Simulation summary

* CsLaTe2 [P63/mmc, hexagonal]: DFT-PBE theoretical energy gap 1.7 eV
* Li3Eu3Pb2Bi [P-6m2]: DFT-r2SCAN (remark: the magnetic order is undecided) maximum local magnetic moment 6.93 μ_B, magnetization 0.99 T, modulus of the electron spin polarization P(E_F) 87 %, E(lowest non-FM order) − E(FM) 4 meV per magnetic atom
* Mn3O(OH)5 [P1, triclinic]: r²SCAN+U+rVV10 net spin moment 0.0 Bohr magnetons per atom
* HfTaBe2B2 [P63/mmc, hexagonal]: DFT-r2SCAN cell volume per atom 10 Å3/atom